DFT results

compound	space group	theory	result
LaCoSi2	Cmcm	r²SCAN	electrons per atom (filled shells, La 5d) 2.4; band centre from the Fermi level (filled shells, La 5d) -2.75 eV; electrons per atom (filled shells, La 4f) 0.2; band centre from the Fermi level (filled shells, La 4f) -1.78 eV; electrons per atom (filled shells, Co 3d) 8.0; band centre from the Fermi level (filled shells, Co 3d) -1.57 eV
KBaMnO4	Pnma	r²SCAN+U	electrons per atom (filled shells, O 2p) 5.0; band centre from the valence band top (filled shells, O 2p) -2.96 eV
CsYAuTe3	Cmcm	r²SCAN+rVV10	electrons per atom (filled shells, Cs 5p) 6.0; band centre from the Fermi level (filled shells, Cs 5p) -8.45 eV; electrons per atom (filled shells, Y 4d) 2.0; electrons per atom (filled shells, Au 5d) 9.7; band centre from the Fermi level (filled shells, Au 5d) -3.94 eV; electrons per atom (filled shells, Te 5s) 1.8
Co3Ir2	P2/c	r²SCAN	electrons per atom (filled shells, Co 3d) 7.7; band centre from the Fermi level (filled shells, Co 3d) -2.84 eV; electrons per atom (filled shells, Ir 5d) 8.0; band centre from the Fermi level (filled shells, Ir 5d) -3.72 eV
FeNiSb6	C2/m	r²SCAN	electrons per atom (filled shells, Sb 5p) 3.3; band centre from the Fermi level (filled shells, Sb 5p) -3.12 eV
Sr2BeGe2O7	P-421m	r²SCAN	electrons per atom (filled shells, Ge 4s) 0.6; band centre from the valence band top (filled shells, Ge 4s) -6.54 eV; electrons per atom (filled shells, Ge 4p) 1.0; band centre from the valence band top (filled shells, Ge 4p) -3.54 eV; electrons per atom (filled shells, O 2p) 5.1; band centre from the valence band top (filled shells, O 2p) -1.86 eV
NiIr5Zn6	Cmmm	r²SCAN	electrons per atom (filled shells, Ni 3d) 9.0; band centre from the Fermi level (filled shells, Ni 3d) -1.40 eV; electrons per atom (filled shells, Ir 5d) 8.5; band centre from the Fermi level (filled shells, Ir 5d) -2.33 eV; electrons per atom (filled shells, Zn 3d) 9.9; band centre from the Fermi level (filled shells, Zn 3d) -6.88 eV
Mn2Co2RhPtAl2	P-4m2	r²SCAN	electrons per atom (filled shells, Pt 5d) 9.0; band centre from the Fermi level (filled shells, Pt 5d) -4.23 eV; electrons per atom (filled shells, Al 3p) 2.5; band centre from the Fermi level (filled shells, Al 3p) -3.69 eV